First-principles data

formula; symmetry; theory; DOS at the Fermi level [per eV per atom]
YbNi2H6; P6/mmm; r²SCAN; 0.47
HfTi4Rh; C2/m; r²SCAN; 0.80
La2Pt3Zn2; Cmcm; r²SCAN; 0.54
Mo3Se2S2; P1; r²SCAN; 0.46
Ca2Au5Si; I4mm; r²SCAN; 0.28
Ca3PdSb3; C2/m; r²SCAN+rVV10; 0.38
Ca2Cu3Zn4; Fmmm; r²SCAN; 0.40
DyNi4Cd; F-43m; r²SCAN; 0.51
Au12Zn6In; R-3; r²SCAN; 0.25
YAgO; Cmce; r²SCAN; 0.35
LuCr4Al8; I4/mmm; r²SCAN; 0.30
La2Pd3AgZn4; P-4m2; r²SCAN; 0.51
Ag2Br13; P-1; r²SCAN+rVV10; 0.32
Sc2Co3Ru; R-3m; r²SCAN; 0.70
Mg2Pt2Zn; Immm; r²SCAN; 0.29
Mg2PtAu; P4/mmm; r²SCAN; 0.31